Calculated properties

Crystal & Space group & Method & Result \\
\hline
MgHg3TeSe3 & Cm & PET-OMat-S (machine-learned potential) & Hill-averaged shear modulus GH 13.92 GPa; isotropic Young's modulus in the Voigt–Reuss–Hill (VRH) scheme 37.32 GPa; Poisson's ratio (Voigt–Reuss–Hill average) 0.340; aggregate compressional wave velocity VP 2.959 km s⁻¹; S-wave velocity of the polycrystalline material 1.456 km s⁻¹; Debye temperature (elastic) 154.4 K \\
BaVZnF6 & P312 & PBEsol & Hill-averaged shear modulus GH 17.54 GPa; isotropic Young's modulus in the Voigt–Reuss–Hill (VRH) scheme 48.30 GPa; C11 89.16 GPa; C12 61.71 GPa; C13 53.42 GPa; C33 77.89 GPa \\